Task: estimate the r2SCAN result for a C dangling bond (backed by three C, a C on a Si site of the top layer) with added SH near the interface of SiO2 on the polar faces of 4H-SiC (model 4) (1.1 Å into the 4H-SiC from interface 1, the Si face, (0001), of 4H-SiC against SiO2) (remark: one site in one model; one charge is only metastable; a lower structure may be missing; the passivant also bonds to other atoms; its rebonding leaves an atom further out short of a bond; its depth differs with its charge; the same calculation in HSE06 missed its lab check).
Answer: thermodynamic charge-state transition energy (+2/+1) measured from the valence band top of 4H-SiC -0.60 eV and thermodynamic charge-state transition energy (+2/0) measured from the valence band top of 4H-SiC -0.44 eV

Q: What does HISS give for an O vacancy with added H near the interface of Al2O3 on 4H-SiC(0001) (0.8 Å into the amorphous Al2O3 from interface 1, the Si face, (0001), of 4H-SiC against Al2O3) (remark: one site in one model; a metastable level in HSE06; the passivant doesn't stay bonded at the defect; the same calculation in HSE06 missed its lab check)?
A: The thermodynamic charge-state transition energy (+3/+2) measured from the valence band top of 4H-SiC is 1.19 eV.